Calculated properties

PET-OMat-S (machine-learned potential) run on TiVMoCo [P4mm, tetragonal], substitutional copper on the cobalt site, sublattice concentration 1/8 finished: substitutional energy = 0.54 eV
r²SCAN run on CsRbAuP [Amm2], Te substituting for P (6-fold site), 1 in 8 (remark: doubtful) finished: substitutional energy = 0.05 eV
PBEsol run on L12 Mn3Ge, substitutional iron on the manganese site, sublattice concentration 1/24 finished: substitutional energy = -0.20 eV
PBEsol run on BaSi2 [Pnma, orthorhombic], substitutional beryllium on the silicon site (site 3 of 3), sublattice concentration 1/16 finished: substitutional energy = 1.94 eV
HSE06 run on open-framework Si (Si24) [Cmcm, orthorhombic], tungsten on a lattice site (site 2 of 3), sublattice concentration 1/36 (remark: doubtful: it includes the strain energy of another functional's geometry) finished: substitutional energy = 3.94 eV
SOGGA run on TiNi2Si6 [P-3m1], Sc substituting for Ti, 1 in 4 finished: substitutional energy = -0.21 eV
PBEsol run on Y2CoS2Te2O14 [P-1, triclinic], substitutional hafnium on the yttrium site, sublattice concentration 1/4 finished: substitutional energy = 1.52 eV
mBEEF run on cubic La2O3 [Ia-3, cubic], substitutional potassium on the lanthanum site (site 1 of 2), sublattice concentration 1/16 (remark: doubtful: it includes the strain energy of another functional's geometry) finished: substitutional energy = 8.97 eV
r2SCAN+rVV10 run on Fe6B2Si [Immm, orthorhombic], substitutional osmium on the iron site (10-fold site), sublattice concentration 1/24 finished: substitutional energy = 0.56 eV
r²SCAN run on NbTi3O8 [Pmm2, orthorhombic], substitutional fluorine on the oxygen site (site 2 of 6), sublattice concentration 1/16 finished: substitutional energy = 0.56 eV
BEEF-vdW run on Ti4Mo2Ge5 [C2/c, monoclinic], substitutional lead on the germanium site (next to 2 Ge, 4 Mo and 5 Ti), sublattice concentration 1/20 (remark: doubtful: it includes the strain energy of another functional's geometry) finished: substitutional energy = 2.28 eV
LDA run on Ti3Al [P63/mmc, hexagonal], substitutional molybdenum on the titanium site, sublattice concentration 1/18 (remark: doubtful: it includes the strain energy of another functional's geometry) finished: substitutional energy = 0.16 eV
PET-OMAD-S (machine-learned potential) run on ilmenite-type ZnGeO3 [R-3], Zr substituting for Zn, 1 in 8 finished: substitutional energy = -2.35 eV
HSE06 run on In5Ga2Sb7 [I-4m2, tetragonal], substitutional bismuth on the antimony site (site 3 of 4), sublattice concentration 1/14 finished: substitutional energy = 0.41 eV
HSE06 run on Ba2Mg6Ga3 [P31m, trigonal], substitutional lead on the gallium site, sublattice concentration 1/9 (remark: doubtful: it includes the strain energy of another functional's geometry) finished: substitutional energy = -0.55 eV
r²SCAN run on UCo3 [C2/m, monoclinic], substitutional rhodium on the cobalt site (site 1 of 3), sublattice concentration 1/27 finished: substitutional energy = -0.35 eV
MACE-MPA-0 (machine-learned potential) run on B2 NiMn [Pm-3m, cubic], substitutional zinc on the nickel site, sublattice concentration 1/16 finished: substitutional energy = 0.30 eV
PET-MAD-S 1.6 (machine-learned potential) run on NbMo5PtAg [Pmm2, orthorhombic], substitutional gold on the silver site, sublattice concentration 1/4 finished: substitutional energy = -1.06 eV
PET-OMat-S (machine-learned potential) run on Ti5Se4 [I4/m, tetragonal], substitutional silicon on the titanium site (12-fold site), sublattice concentration 1/15 finished: substitutional energy = 1.19 eV
MACE-MPA-0 (machine-learned potential) run on Pd2AgSn [P4/mmm, tetragonal], substitutional zinc on the palladium site, sublattice concentration 1/16 finished: substitutional energy = 0.58 eV
HSE06 run on InAl2As3 [Pmn21, orthorhombic], substitutional tin on the indium site, sublattice concentration 1/4 (remark: doubtful) finished: substitutional energy = 1.41 eV
r²SCAN run on Rb2NaTiF6 [Fm-3m, cubic], substitutional chlorine on the fluorine site, sublattice concentration 1/24 (remark: doubtful: the cells may differ in a second way, such as a distortion that only some of them made, so their differences needn't come from the stated change) finished: substitutional energy = 1.75 eV
r2SCAN+rVV10 run on Cu6InO8 [Fm-3m, cubic], substitutional cadmium on the indium site, sublattice concentration 1/4 finished: substitutional energy = 2.18 eV
PET-MAD-S 1.6 (machine-learned potential) run on TaPd [P4/nmm, tetragonal], substitutional zirconium on the tantalum site, sublattice concentration 1/16 finished: substitutional energy = -0.30 eV